At the ωB97M-V//ωB97X-D3(BJ) level, the gas-phase dissociation Mo(MeCp)(CO)2⁺ → Mo(MeCp)(CO) + CO⁺ (remark: not checked against measurements; a ground state's spin is unsure) shows a reaction energy for dissociation at 0 K of 9.49 eV.